Task: estimate the PET-MAD-S 1.6 (machine-learned potential) result for GaSiV₆ (space group Pm3̄, cubic) ((001) plane strained biaxially by -4.5%, remaining dimensions unchanged).
Answer: strain energy per atom 66.01 meV/atom and half-trace of the in-plane stress tensor (compression negative) -20.26 GPa

Task: estimate the PBE result for cubic BaTiO3 (space group Pm-3m) (+2.4% biaxial strain in the (111) plane, other dimensions held).
Answer: strain energy per atom 17.06 meV/atom and half-trace of the in-plane stress tensor (compression negative) 8.648 GPa

Q: What does PET-OMat-S+D3(BJ) (machine-learned potential) give for O₁₀SbTa₃ (space group Pm, monoclinic) ([010] axis strained uniaxially by +0.75%)?
A: The strain energy per atom is 1.344 meV/atom and the uniaxial normal stress (compression negative) is 4.326 GPa.

Q: What does PET-OMat-S (machine-learned potential) give for Li₄O₁₀Si₂TiZr (space group P4mm, tetragonal) ((001) biaxial strain, ε = +2.4%)?
A: The strain energy per atom is 7.163 meV/atom and the half-trace of the in-plane stress tensor (compression negative) is 4.431 GPa.

Q: What does optB88-vdW give for GeO₆Si₂ (space group C222, orthorhombic) ([100] axis strained uniaxially by -1%)?
A: The strain energy per atom is 0.793 meV/atom and the uniaxial normal stress (compression negative) is -1.088 GPa.

Task: estimate the rigid-ion Morse (force field) result for polar orthorhombic O₂Zr ((001) plane strained biaxially by +2%, remaining dimensions unchanged).
Answer: strain energy per atom 19.21 meV/atom and half-trace of the in-plane stress tensor (compression negative) 12.76 GPa

Q: What does PBE give for Cd3Ga2SnO8 (space group Cm) (+1% biaxial strain in the (100) plane)?
A: The strain energy per atom is 1.321 meV/atom and the half-trace of the in-plane stress tensor (compression negative) is 1.725 GPa.

Q: What does r2SCAN+D3(BJ) give for Bi₅SbSe₂Te₇ (space group P3m1, trigonal) ((0001) plane strained biaxially by +1%, remaining dimensions unchanged)?
A: The strain energy per atom is 1.896 meV/atom and the half-trace of the in-plane stress tensor (compression negative) is 0.902 GPa.

Task: estimate the PET-OMAD-S (machine-learned potential) result for WMo3N4 (space group P-3m1) (+2% biaxial strain in the (0001) plane, other dimensions held).
Answer: strain energy per atom 17.99 meV/atom and half-trace of the in-plane stress tensor (compression negative) 14.01 GPa

Q: What does CHGNet 0.3.0 (machine-learned potential) give for CaTa2O6 (space group P42/mnm) (+0.8% biaxial strain in the (100) plane)?
A: The strain energy per atom is 1.041 meV/atom and the half-trace of the in-plane stress tensor (compression negative) is 1.614 GPa.

Q: What does rigid-ion Morse (force field) give for cubic BaO₃Zr (space group Pm3̄m, cubic) (uniaxial strain ∥ [111]: +2.4%, transverse dimensions constant)?
A: The strain energy per atom is 7.438 meV/atom and the uniaxial normal stress (compression negative) is 6.593 GPa.

Q: What does PET-OMat-S+D3(BJ) (machine-learned potential) give for Sb4S3Te3 (space group C2/m) (-2% biaxial strain in the (001) plane)?
A: The strain energy per atom is 3.899 meV/atom and the half-trace of the in-plane stress tensor (compression negative) is -1.125 GPa.